Task: estimate the DFT (r2SCAN) result for cobalt monosilicide in Immm, No. 71 (+3.38% shear strain between [010] and [001]).
Answer: lowest zone-centre optic mode frequency (negative when imaginary) 184.6 cm-1